{"formula": "AgSn2Sb", "sg": "R-3m", "case": "(11-20) surface, 6.3 Å film", "xc": "DFT-r2SCAN", "mean nearest-neighbor separation [Å]": 2.824, "separation of the film's two opposite outermost atomic planes [Å]": 4.320, "separation of the closest pair of atoms [Å]": 2.711}
{"formula": "hexagonal Pd2Sn3(0001) surface", "sg": "#194", "case": "film 19.5 angstroms in thickness", "xc": "DFT-r2SCAN", "mean nearest-neighbor separation [Å]": 2.721, "separation of the film's two opposite outermost atomic planes [Å]": 17.62, "separation of the closest pair of atoms [Å]": 2.661}
{"formula": "cubic MgTiZn2(1 1 0) surface", "sg": "#225", "case": "film 11.1 angstroms in thickness", "xc": "DFT-r2SCAN", "mean nearest-neighbor separation [Å]": 2.686, "separation of the film's two opposite outermost atomic planes [Å]": 9.424, "separation of the closest pair of atoms [Å]": 2.611}
{"formula": "tetragonal HfTi2C2N(1 1 0) surface", "sg": "#107", "case": "film 8.8 angstroms in thickness", "xc": "DFT-r2SCAN", "mean nearest-neighbor separation [Å]": 2.106, "separation of the film's two opposite outermost atomic planes [Å]": 6.826, "separation of the closest pair of atoms [Å]": 1.998}